Relaxed structures from a DFT study of Te on Sb's site at the Sb core of the 30° Shockley partial in AlSb (F-43m)

They can include metastable forms and reference structures, such as a clean host or a free molecule. Learned potentials proposed many of the starting structures, and made any amorphous part.

The defect in the dipole's cell (Al288Sb287Te, charge -3), relaxed in r2SCAN:
576
Lattice="23.3494 -21.4254 1.0394 22.1577 21.4254 -0.9375 0 0 17.4789" pbc="T T T"
Sb 13.608 10.215 -0.434
Al 16.146 11.105 -0.284
Al 31.308 11.183 -0.304
Sb 18.7 6.638 -0.243
Sb 26.313 6.678 -0.183
Al 21.231 7.538 -0.193
Al 28.827 7.575 -0.232
Sb 21.225 10.218 -0.199
Sb 28.804 10.248 -0.226
Al 23.752 11.12 -0.182
Sb 16.185 13.792 -0.245
Al 18.724 14.682 -0.157
Al 26.298 14.704 -0.154
Sb 23.773 13.796 -0.135
Sb 18.794 17.36 -0.059
Sb 26.346 17.376 -0.065
Al 21.334 18.27 -0.023
Al 16.515 0.374 0.077
Al 29.273 -3.116 0.239
Sb 34.47 -3.912 0.406
Al 14.161 -3.229 0.369
Al 34.45 -6.62 0.506
Al 11.683 -6.72 0.594
Sb 11.653 -4.073 0.642
Sb 9.156 -7.588 0.685
Al 6.712 -3.13 0.816
Al 37.032 -3.071 0.908
Sb 6.827 -0.454 0.957
Al 4.356 0.454 1.069
Sb 44.869 -0.472 1.184
Al 42.382 0.44 1.243
Sb 4.608 3.131 1.313
Sb 37.196 -0.41 1.372
Al 7.178 3.998 1.368
Sb 7.234 6.686 1.46
Al 37.577 4.08 1.627
Al 9.797 7.516 1.621
Sb 12.387 2.965 1.671
Sb 37.619 6.741 1.678
Al 12.344 11.15 1.727
Sb 35.068 3.263 1.813
Sb 14.885 6.621 1.82
Al 32.585 7.635 1.816
Al 14.903 3.922 1.888
Sb 30.093 6.688 1.943
Al 17.417 7.527 1.928
Sb 17.422 10.215 1.914
Sb 32.571 10.292 1.854
Sb 20.06 3.1 2.026
Al 30.155 4.012 2.002
Sb 22.52 6.667 1.999
Al 25.041 7.561 2.001
Sb 25.02 10.234 1.999
Al 19.955 11.111 1.983
Al 27.54 11.135 1.967
Sb 19.984 13.792 2.029
Sb 27.548 13.804 2.016
Sb 32.744 -0.45 2.114
Al 12.56 0.283 2.094
Sb 27.65 3.112 2.06
Al 22.579 3.993 2.055
Al 22.516 14.693 2.058
Al 25.106 18.284 2.14
Sb 25.309 -0.457 2.206
Al 20.266 0.433 2.206
Al 27.815 0.439 2.17
Sb 22.575 17.369 2.153
Sb 17.787 -0.482 2.269
Sb 20.392 -18.305 2.4
Al 22.914 -17.398 2.361
Sb 22.991 -14.721 2.441
Al 25.521 -13.826 2.443
Al 22.998 -6.693 2.444
Sb 22.94 -4.02 2.37
Al 17.898 -3.152 2.408
Al 25.456 -3.128 2.369
Al 17.975 -13.811 2.514
Sb 17.983 -11.144 2.547
Sb 25.549 -11.147 2.473
Al 20.499 -10.256 2.488
Al 28.081 -10.258 2.512
Sb 20.481 -7.585 2.474
Sb 28.076 -7.579 2.485
Sb 15.419 -4.085 2.542
Sb 30.569 -4.01 2.465
Al 33.095 -3.077 2.521
Sb 33.167 -11.2 2.643
Al 15.444 -6.741 2.57
Al 30.61 -6.689 2.56
Al 35.057 0.722 2.618
Al 12.942 -10.275 2.696
Sb 35.72 -7.57 2.72
Sb 12.934 -7.623 2.751
Al 7.905 -6.707 2.891
Al 10.44 -3.12 2.873
Al 38.269 -6.715 2.969
Sb 7.933 -4.053 2.971
Sb 38.329 -4.033 3.068
Al 8.143 0.413 3.14
Al 40.894 -3.155 3.175
Sb 3.083 -0.457 3.238
Al 0.594 0.447 3.296
Sb 41.145 -0.484 3.413
Sb 10.528 -0.565 3.515
Al 38.652 0.392 3.514
Sb 8.45 3.083 3.545
Sb 38.797 3.094 3.759
Al 11.056 3.851 3.818
Sb 11.064 6.576 3.829
Al 36.364 7.631 3.882
Sb 13.61 10.223 3.937
Al 33.866 4.189 4.009
Sb 33.826 6.828 4.009
Al 13.592 7.516 3.979
Sb 16.249 3.075 4.115
Sb 18.717 6.66 4.129
Al 28.829 7.578 4.134
Sb 28.801 10.246 4.142
Al 16.147 11.115 4.087
Al 31.313 11.158 4.064
Sb 16.18 13.804 4.128
Sb 31.423 3.114 4.174
Al 18.767 3.982 4.195
Al 26.376 4.001 4.237
Sb 26.315 6.675 4.184
Al 21.244 7.552 4.178
Sb 21.232 10.229 4.17
Al 23.758 11.127 4.188
Sb 23.777 13.801 4.233
Al 18.721 14.688 4.218
Al 26.301 14.707 4.214
Sb 14.014 -0.503 4.321
Al 31.523 0.417 4.323
Sb 23.865 3.107 4.253
Sb 18.785 17.366 4.324
Sb 26.35 17.379 4.301
Sb 21.542 -0.46 4.401
Sb 29.025 -0.456 4.399
Al 16.482 0.409 4.42
Al 24.039 0.437 4.382
Al 21.327 18.274 4.353
Sb 24.158 -18.297 4.536
Al 26.701 -17.396 4.543
Al 21.667 -3.131 4.547
Al 19.142 -17.408 4.603
Sb 26.781 -14.715 4.625
Al 21.733 -13.831 4.635
Sb 24.267 -7.584 4.636
Sb 19.166 -4.031 4.598
Sb 26.737 -4.02 4.576
Al 29.26 -3.119 4.615
Sb 19.214 -14.729 4.681
Al 29.326 -13.832 4.679
Sb 21.756 -11.153 4.669
Sb 29.36 -11.144 4.705
Al 16.725 -10.264 4.749
Al 24.279 -10.259 4.656
Sb 16.71 -7.604 4.748
Al 19.216 -6.7 4.663
Al 26.792 -6.694 4.656
Al 14.112 -3.15 4.689
Al 31.906 -10.267 4.806
Sb 31.921 -7.565 4.764
Sb 34.487 -3.912 4.769
Sb 14.207 -11.138 4.866
Al 34.455 -6.622 4.87
Al 11.681 -6.742 4.966
Sb 11.649 -4.104 5.013
Sb 9.155 -7.61 5.053
Al 6.714 -3.119 5.179
Al 35.113 0.721 5.234
Al 37.07 -3.107 5.256
Sb 6.827 -0.441 5.311
Al 4.358 0.457 5.431
Sb 44.837 -0.467 5.574
Al 42.337 0.437 5.647
Sb 37.421 -0.479 5.722
Sb 4.616 3.134 5.678
Al 7.189 3.999 5.73
Sb 7.238 6.688 5.827
Al 37.602 4.082 5.962
Sb 37.628 6.741 6.038
Al 9.799 7.521 5.988
Sb 12.372 2.989 6.061
Sb 35.11 3.237 6.137
Al 12.344 11.157 6.096
Sb 14.887 6.626 6.192
Al 32.579 7.646 6.223
Sb 32.57 10.301 6.244
Al 14.9 3.925 6.256
Al 30.144 4.018 6.34
Sb 30.088 6.693 6.314
Al 17.419 7.533 6.298
Sb 17.425 10.219 6.282
Al 27.542 11.135 6.338
Al 12.469 0.283 6.361
Sb 20.074 3.106 6.401
Sb 27.641 3.113 6.429
Al 22.59 3.996 6.429
Sb 22.527 6.671 6.37
Al 25.047 7.563 6.369
Sb 25.023 10.236 6.369
Al 19.959 11.113 6.352
Sb 19.99 13.792 6.397
Sb 27.547 13.804 6.385
Al 22.521 14.694 6.426
Sb 32.958 -0.391 6.468
Sb 22.584 17.369 6.519
Al 25.115 18.286 6.507
Sb 17.782 -0.466 6.608
Sb 25.281 -0.46 6.595
Al 20.265 0.436 6.568
Al 27.775 0.44 6.57
Al 22.905 -17.4 6.732
Sb 22.938 -4.021 6.745
Al 25.452 -3.13 6.743
Sb 20.38 -18.306 6.774
Sb 22.988 -14.721 6.811
Al 25.518 -13.823 6.811
Sb 25.55 -11.143 6.842
Sb 20.481 -7.585 6.848
Al 22.996 -6.694 6.817
Sb 30.593 -3.986 6.827
Al 17.878 -3.136 6.769
Al 17.982 -13.812 6.882
Sb 17.987 -11.147 6.922
Al 20.501 -10.255 6.861
Al 28.084 -10.25 6.878
Sb 28.085 -7.568 6.852
Al 15.435 -6.706 6.931
Al 30.622 -6.671 6.921
Sb 15.386 -4.045 6.869
Al 33.126 -3.043 6.878
Sb 33.168 -11.196 7.011
Al 12.943 -10.27 7.074
Sb 12.935 -7.619 7.129
Sb 35.716 -7.565 7.092
Al 10.428 -3.112 7.222
Al 7.902 -6.706 7.253
Al 38.264 -6.709 7.349
Sb 7.926 -4.051 7.336
Sb 38.312 -4.025 7.464
Al 8.139 0.419 7.501
Al 40.874 -3.143 7.556
Sb 3.102 -0.456 7.603
Al 0.617 0.449 7.656
Sb 41.056 -0.465 7.825
Sb 10.51 -0.569 7.89
Sb 8.448 3.09 7.917
Al 38.553 0.47 7.967
Sb 38.78 3.146 8.143
Al 11.052 3.873 8.194
Sb 11.061 6.595 8.205
Al 36.367 7.609 8.248
Al 13.592 7.528 8.346
Sb 13.612 10.232 8.305
Al 33.863 4.063 8.352
Sb 33.851 6.733 8.367
Al 31.306 11.183 8.436
Sb 16.251 3.079 8.48
Sb 31.386 3.138 8.533
Sb 18.721 6.666 8.498
Al 21.247 7.556 8.547
Al 28.827 7.575 8.508
Sb 21.235 10.233 8.541
Sb 28.803 10.247 8.513
Al 16.152 11.115 8.456
Sb 16.188 13.8 8.495
Sb 14.008 -0.487 8.61
Al 31.606 0.475 8.612
Sb 23.869 3.108 8.628
Al 18.767 3.987 8.562
Al 26.38 4.005 8.611
Sb 26.312 6.678 8.557
Al 23.761 11.13 8.558
Sb 23.78 13.806 8.605
Al 18.728 14.688 8.583
Al 26.304 14.713 8.584
Sb 29.099 -0.449 8.737
Sb 18.797 17.365 8.681
Sb 26.354 17.385 8.675
Al 21.338 18.273 8.718
Sb 21.517 -0.458 8.779
Al 16.478 0.407 8.765
Al 24.014 0.436 8.764
Sb 24.162 -18.295 8.9
Al 26.702 -17.392 8.903
Sb 26.747 -4.014 8.944
Al 21.654 -3.129 8.915
Al 19.143 -17.401 8.981
Sb 26.78 -14.711 8.991
Al 21.735 -13.829 9.007
Al 29.322 -13.824 9.04
Sb 21.76 -11.152 9.04
Al 24.283 -10.257 9.027
Sb 24.273 -7.581 9.006
Al 19.207 -6.695 9.031
Al 26.799 -6.69 9.025
Sb 19.15 -4.025 8.96
Al 14.117 -3.122 9.046
Al 29.274 -3.117 8.979
Sb 19.214 -14.724 9.055
Sb 29.358 -11.138 9.07
Al 16.718 -10.261 9.115
Sb 16.699 -7.595 9.108
Sb 31.915 -7.554 9.131
Sb 34.471 -3.91 9.144
Sb 14.205 -11.155 9.236
Al 31.9 -10.25 9.166
Al 34.451 -6.618 9.242
Al 11.682 -6.721 9.337
Sb 9.155 -7.589 9.422
Sb 11.65 -4.077 9.375
Al 6.719 -3.113 9.549
Al 37.032 -3.07 9.647
Sb 6.83 -0.43 9.687
Al 4.352 0.459 9.81
Sb 44.874 -0.471 9.93
Al 42.385 0.439 9.986
Sb 4.603 3.138 10.045
Sb 37.196 -0.409 10.111
Al 7.167 4.018 10.082
Sb 7.229 6.704 10.191
Al 9.781 7.567 10.338
Sb 12.388 3.034 10.437
Al 37.578 4.08 10.367
Sb 37.621 6.74 10.419
Al 12.347 11.161 10.466
Sb 35.068 3.263 10.553
Al 14.912 3.957 10.613
Sb 14.895 6.651 10.56
Al 32.586 7.637 10.556
Sb 32.572 10.294 10.593
Al 30.154 4.012 10.742
Sb 22.524 6.671 10.741
Sb 30.093 6.688 10.684
Al 17.427 7.545 10.667
Al 25.045 7.566 10.742
Sb 17.429 10.229 10.655
Sb 25.025 10.24 10.74
Al 19.962 11.12 10.723
Al 27.545 11.143 10.707
Al 12.703 0.348 10.76
Sb 20.065 3.105 10.771
Sb 27.649 3.112 10.801
Al 22.583 3.996 10.799
Sb 19.989 13.799 10.77
Sb 27.555 13.815 10.755
Al 22.521 14.698 10.798
Sb 32.746 -0.451 10.854
Al 20.234 0.433 10.945
Al 27.812 0.439 10.913
Sb 22.581 17.374 10.893
Al 25.113 18.289 10.879
Sb 17.743 -0.464 10.985
Sb 25.305 -0.457 10.951
Sb 20.393 -18.306 11.14
Al 22.915 -17.398 11.1
Sb 22.938 -4.019 11.109
Al 17.873 -3.134 11.137
Al 25.454 -3.128 11.109
Sb 22.992 -14.721 11.181
Al 25.522 -13.826 11.182
Sb 25.551 -11.147 11.213
Al 20.5 -10.254 11.229
Al 28.084 -10.258 11.25
Sb 20.48 -7.583 11.213
Sb 28.078 -7.579 11.224
Al 22.997 -6.692 11.184
Sb 15.381 -4.04 11.229
Sb 30.57 -4.01 11.205
Al 17.975 -13.809 11.256
Sb 17.983 -11.14 11.29
Al 15.432 -6.701 11.297
Al 30.612 -6.689 11.298
Al 33.096 -3.077 11.26
Sb 33.161 -11.163 11.373
Al 12.942 -10.27 11.438
Al 35.058 0.722 11.357
Sb 12.934 -7.616 11.493
Sb 35.722 -7.562 11.46
Al 7.913 -6.694 11.626
Al 10.463 -3.135 11.621
Al 38.272 -6.711 11.709
Sb 7.942 -4.031 11.709
Sb 38.331 -4.029 11.808
Al 40.896 -3.154 11.916
Al 8.084 0.484 11.889
Sb 3.097 -0.453 11.987
Sb 10.521 -0.479 12.008
Al 0.604 0.447 12.041
Sb 41.145 -0.483 12.153
Al 38.652 0.392 12.254
Sb 8.433 3.14 12.275
Sb 38.798 3.093 12.499
Al 11.022 3.978 12.521
Sb 11.043 6.669 12.548
Al 36.365 7.632 12.621
Al 33.866 4.19 12.748
Sb 33.827 6.829 12.748
Al 13.593 7.531 12.718
Sb 13.613 10.235 12.679
Sb 16.244 3.088 12.841
Al 16.15 11.121 12.829
Al 31.315 11.163 12.802
Sb 31.424 3.114 12.914
Al 18.766 3.987 12.934
Sb 18.715 6.664 12.869
Sb 26.316 6.676 12.925
Al 21.243 7.554 12.919
Al 28.83 7.58 12.874
Sb 21.233 10.23 12.911
Sb 28.803 10.25 12.882
Al 23.76 11.129 12.928
Sb 16.182 13.809 12.87
Sb 23.865 3.107 12.995
Al 26.376 4.001 12.978
Sb 23.781 13.804 12.973
Al 18.723 14.69 12.958
Al 26.306 14.711 12.955
Sb 26.356 17.383 13.042
Sb 13.998 -0.479 13.085
Sb 21.521 -0.459 13.139
Sb 29.027 -0.458 13.138
Al 24.024 0.435 13.122
Al 31.524 0.417 13.062
Sb 18.786 17.368 13.064
Al 21.329 18.275 13.093
Al 16.461 0.43 13.155
Sb 24.16 -18.296 13.275
Al 19.143 -17.408 13.343
Al 26.702 -17.394 13.281
Sb 19.153 -4.025 13.323
Sb 26.738 -4.022 13.315
Al 21.657 -3.129 13.282
Sb 19.216 -14.729 13.42
Sb 26.782 -14.713 13.365
Al 21.736 -13.831 13.375
Al 29.326 -13.829 13.419
Sb 21.758 -11.154 13.407
Sb 29.36 -11.141 13.445
Al 24.281 -10.261 13.396
Sb 24.268 -7.585 13.375
Al 19.211 -6.694 13.398
Al 26.794 -6.696 13.396
Al 14.114 -3.125 13.407
Al 29.262 -3.121 13.355
Al 31.904 -10.259 13.55
Al 16.721 -10.248 13.485
Sb 16.699 -7.583 13.476
Sb 31.92 -7.559 13.507
Sb 34.487 -3.911 13.51
Sb 14.208 -11.136 13.605
Al 34.456 -6.62 13.611
Al 11.676 -6.725 13.7
Sb 9.155 -7.602 13.791
Sb 11.656 -4.077 13.775
Al 6.722 -3.118 13.923
Al 37.07 -3.106 13.997
Al 35.113 0.721 13.973
Sb 6.865 -0.441 14.08
Al 4.382 0.456 14.18
Sb 44.837 -0.467 14.314
Al 11.754 0.308 14.332
Al 42.337 0.437 14.387
Sb 4.612 3.135 14.418
Sb 37.42 -0.479 14.462
Al 7.178 4.009 14.479
Sb 7.236 6.694 14.572
Sb 12.263 2.987 14.698
Al 37.602 4.081 14.701
Al 9.793 7.535 14.741
Sb 37.629 6.741 14.776
Al 12.344 11.158 14.84
Sb 35.111 3.237 14.876
Sb 14.858 6.581 14.93
Al 14.836 3.861 14.963
Al 17.395 7.506 15.036
Al 32.58 7.648 14.961
Sb 17.414 10.199 15.022
Sb 32.571 10.304 14.981
Sb 20.065 3.1 15.14
Al 30.145 4.018 15.079
Sb 22.523 6.667 15.11
Sb 30.089 6.694 15.053
Al 25.044 7.562 15.109
Sb 25.023 10.236 15.109
Al 19.949 11.101 15.092
Al 27.543 11.138 15.078
Sb 19.986 13.782 15.137
Sb 27.552 13.808 15.127
Sb 32.959 -0.392 15.207
Sb 27.642 3.113 15.169
Al 22.584 3.992 15.17
Al 22.517 14.689 15.166
Al 25.113 18.283 15.247
Sb 17.75 -0.475 15.348
Sb 25.28 -0.462 15.328
Al 20.245 0.43 15.312
Al 27.775 0.439 15.307
Sb 22.582 17.365 15.258
Sb 20.382 -18.306 15.514
Al 22.909 -17.4 15.473
Sb 22.935 -4.022 15.478
Al 17.883 -3.145 15.507
Al 25.45 -3.131 15.48
Sb 22.99 -14.721 15.551
Al 17.981 -13.809 15.618
Al 25.521 -13.825 15.553
Sb 25.552 -11.144 15.582
Al 20.501 -10.255 15.597
Al 28.086 -10.253 15.621
Sb 20.48 -7.584 15.581
Sb 28.087 -7.571 15.594
Al 22.996 -6.694 15.554
Sb 15.383 -4.032 15.601
Sb 30.594 -3.989 15.569
Al 33.126 -3.043 15.618
Sb 17.985 -11.142 15.654
Al 15.432 -6.699 15.67
Al 30.623 -6.673 15.667
Sb 33.165 -11.186 15.759
Al 12.942 -10.266 15.81
Sb 35.716 -7.564 15.835
Sb 12.932 -7.611 15.861
Al 7.909 -6.699 15.995
Al 10.437 -3.073 15.982
Al 38.264 -6.709 16.091
Sb 7.94 -4.042 16.081
Sb 38.311 -4.025 16.205
Al 40.873 -3.143 16.295
Sb 3.105 -0.459 16.341
Al 8.184 0.387 16.292
Al 0.619 0.448 16.394
Sb 10.634 -0.5 16.574
Sb 41.053 -0.464 16.563
Al 38.551 0.471 16.706
Sb 8.426 3.072 16.663
Sb 38.78 3.146 16.882
Al 11.027 3.832 16.906
Sb 11.058 6.563 16.942
Al 36.367 7.609 16.985
Al 33.863 4.063 17.091
Sb 33.851 6.733 17.105
Al 13.584 7.507 17.087
Sb 16.203 3.032 17.212
Sb 31.387 3.138 17.272
Al 18.736 3.954 17.295
Al 26.38 4.005 17.35
Al 31.606 0.475 17.351
Sb 23.869 3.107 17.366
Te 14.056 -0.595 17.488
Sb 21.522 -0.462 17.51
Sb 29.1 -0.449 17.473
Al 24.018 0.435 17.498
Sb 24.164 -18.296 17.642
Al 19.143 -17.4 17.719
Al 26.706 -17.396 17.651
Sb 26.782 -14.714 17.734
Al 21.734 -13.828 17.746
Sb 24.272 -7.581 17.744
Sb 19.156 -4.032 17.696
Sb 26.746 -4.014 17.682
Al 21.66 -3.133 17.653
Sb 19.213 -14.722 17.792
Al 29.326 -13.829 17.791
Sb 21.759 -11.151 17.777
Sb 29.359 -11.142 17.816
Al 24.283 -10.258 17.765
Sb 16.7 -7.599 17.842
Al 19.21 -6.702 17.768
Al 26.798 -6.691 17.764
Al 16.719 -10.264 17.85
Al 31.903 -10.26 17.921
Sb 31.916 -7.561 17.878
Sb 14.204 -11.155 17.971
